PBE gives LaCu2 [P6/mmm] (at 3 GPa) a N(E) within ~0.2 eV of EF of 0.601 states/eV per atom and a Fermi-surface average of vF of 5.386 10⁵ m/s. MACE-MPA-0 (machine-learned potential) predicts that O₅PbRb₆ [I4mm] has a minimum optical phonon frequency ω_min at the Γ point (imaginary modes negative) of 30.20 cm⁻¹.